dissociation of adsorbed CHCH2CCCHCHC into adsorbed CHCHCCCHCHC and H on Ir(211) | RPBE//rev-vdW-DF2 (remark: not checked against measurements) | surface reaction energy ΔE, each adsorbate in its own cell -0.33 eV
amorphous Al2O3 with 7.2 OH per nm², reaction Mo(CO)6 → Mo(CO)5* + CO at a full inhibitor layer of methanethiol (bound by MeSH + OH* → CH3S* + H2O; 4.5 per nm²), 1.11 nm² cell | rev-vdW-DF2//r2SCAN+rVV10 (remark: not checked against measurements; one patch of a glass that a learned potential made; the slab has a lower form) | E(adsorbed products) − E(separated reactants) 1.39 eV | ΔE, separated reactants → separated products 1.56 eV
α-cristobalite SiO2(101) with 4.9 single silanols per nm², reaction O-Hf(NEtMe)3* + OH → O-Hf(NEtMe)2(OH)* + NEtMe (ligand's substitution by a radical; following O-H* + Hf(NEtMe)4 → O-Hf(NEtMe)3* + HNEtMe; the grafted Hf is bonded to one O and one OH of the surface), 1.63 nm² cell | rev-vdW-DF2//r2SCAN+rVV10 (remark: not checked against measurements) | energy of reaction between isolated reactants and isolated products -1.79 eV
reaction Ru(Me-amd)* → Ru* + Me-amd* on Ru(10-15), Me-amd: N,N'-dimethylacetamidinate | rev-vdW-DF2 (remark: this method puts whole depositions too far uphill) | surface reaction energy ΔE, each adsorbate in its own cell -0.16 eV
TiN(111) fully covered by NH groups sitting where the next N atoms would be, reaction N-H* + MoCl5 → N-MoCl4* + HCl, surface cell area 0.93 nm² | rev-vdW-DF2//r2SCAN+rVV10 (remark: not checked against measurements) | E(adsorbed products) − E(separated reactants) -0.41 eV | ΔE, separated reactants → separated products -0.15 eV | reaction energy including product desorption, relative to the separated reactants, with the surface annealed -1.87 eV | energy cost of desorbing the volatile by-product 0.26 eV
reaction Hf(N(CH3)2)3N* → Hf(N(CH3)2)2N* + N(CH3)2* on Hf/N-terminated HfN(100) | optB88-vdW//rev-vdW-DF2 (remark: this method puts whole depositions too far uphill; the program warned about an electronic state) | surface reaction energy ΔE, each adsorbate in its own cell 0.19 eV
bare W(110) slab, reaction MoCl5 → MoCl4* + Cl* at a full inhibitor layer of 2,2,6,6-tetramethyl-3,5-heptanedione (enol) (bound by Hthd → C11H19O2* + ½ H2; 1.3 per nm²), surface cell area 1.48 nm² | optB88-vdW//r2SCAN+rVV10 (remark: not checked against measurements; other bonds change too) | E(adsorbed products) − E(separated reactants) -4.33 eV
surface reaction between Zn(C2H5)* and MoO2F2* giving Zn(C2H5)F* and MoO2F* on molybdenum (110) | rev-vdW-DF2 (remark: this method puts whole depositions too far uphill) | surface reaction energy ΔE, each adsorbate in its own cell 0.16 eV
β-phase Si3N4(0001) with surface group densities of 6.0 nm⁻² (NH2) and 6.0 nm⁻² (NH), reaction N-H* + N-SiH3* → (N)2SiH2* + H2 (later ligand exchange; following N-H* + SiH3(NiPr2) → N-SiH3* + HNiPr2; the grafted Si is bonded to one NH of the surface), 1.50 nm² supercell | ωB97M-V//r2SCAN+rVV10 (remark: not checked against measurements) | reaction energy with products at infinite separation 0.02 eV | ΔE_rxn (adsorbed products, before desorption) -0.06 eV | energy needed to release the adsorbed product into the gas phase 0.08 eV
reaction cyclo[CCCHCHCH]* → CCHCHCHC* on Si/Ti-terminated C54-TiSi2(131) (axes a < b < c) | r2SCAN+rVV10//rev-vdW-DF2 (remark: not checked against measurements) | surface reaction energy ΔE, each adsorbate in its own cell 0.45 eV
Rh(111) surface reaction cyclo[CH(O)CH2CH2CHCHCH]* → 1,3-cyclohexadiene* + O*, chd: 1,3-cyclohexadiene | rev-vdW-DF2 (remark: not checked against measurements) | surface reaction energy ΔE, each adsorbate in its own cell -0.48 eV
surface reaction SiH3I* → SiH3* + I* on the Si-terminated MnP-type RhSi(011) surface (axes b < a < c) | optB88-vdW//rev-vdW-DF2 (remark: not checked against measurements; a pose with a barely broken bond is lower) | surface reaction energy ΔE, each adsorbate in its own cell -1.11 eV
amorphous HfO2 with 6.7 OH per nm², reaction [C6H6N]* + MoO2Cl2 → Cl* + [C6H6N]MoO2Cl at a full inhibitor layer of aniline (bound by aniline + OH* → C6H6N* + H2O; 4.2 per nm²), less one molecule per cell,, 1.19 nm² cell | HSE06-D3(BJ)//r2SCAN+rVV10 (remark: not checked against measurements; one patch of a glass that a learned potential made) | ΔE, separated reactants → separated products -0.23 eV
SiHCl3* dissociation to SiCl3* + H* over the Ru/Si-terminated CsCl-type RuSi(110) slab | r2SCAN+rVV10//rev-vdW-DF2 (remark: not checked against measurements) | surface reaction energy ΔE, each adsorbate in its own cell -1.28 eV
NH2/NH3-terminated AlN(0001), with NH2 on 3/4 and NH3 on 1/4 of the topmost Al atoms, reaction N-H* + MoOCl4 → N-MoCl4(OH)*, surface cell area 1.00 nm² | HSE06-D3(BJ)//r2SCAN+rVV10 (remark: not checked against measurements; other bonds change too; the polar slab has an unscreened field) | adsorbed-product state energy with respect to the isolated reactants (with annealing of the surface) -1.00 eV
surface reaction cyclo[CH2CH2CH2CH2CH2](ads) → cyclo[CH2CH2CH2CH2CH](ads) + H(ads) on Cu(111) | r2SCAN+rVV10//rev-vdW-DF2 (remark: not checked against measurements) | surface reaction energy ΔE, each adsorbate in its own cell 0.79 eV
the reaction NH3* + I* → NH2* + HI* on Ni(111) | optB88-vdW//rev-vdW-DF2 (remark: not checked against measurements) | surface reaction energy ΔE, each adsorbate in its own cell 2.03 eV
Cl ligand detachment on Al-terminated RuAl(100) (Al(N(CH3)2)Cl → Al(N(CH3)2) + Cl, all species adsorbed) | optB88-vdW//rev-vdW-DF2 (remark: this method puts whole depositions too far uphill) | surface reaction energy ΔE, each adsorbate in its own cell 0.20 eV
the reaction CH3NH2* → CH3NH* + H* on Al-terminated Al3Ti(110) | RPBE//rev-vdW-DF2 (remark: not checked against measurements) | surface reaction energy ΔE, each adsorbate in its own cell -0.07 eV
PF* dissociation to F* and P* on the Al/Co-terminated CoAl(110) surface | optB88-vdW//rev-vdW-DF2 (remark: not checked against measurements) | surface reaction energy ΔE, each adsorbate in its own cell -0.54 eV
Si(100)(2×1)-Cl, one Cl atop each dimer atom, etch step (*Si)SiCl3 + *Si-Cl → *Si-*Si + SiCl4(g), where the two that stay were already bonded before the step (SiCl4 leaving, with a neighbour's Cl; once the site has reacted with 2 HCl), 1.18 nm² supercell | rev-vdW-DF2//r2SCAN+rVV10 (remark: r2SCAN+rVV10 missed its lab check on desorption; includes the strain of a crowded layer) | ΔE_rxn (to separated products) 0.93 eV | energy of the desorbed gaseous product relative to its adsorbed state 0.30 eV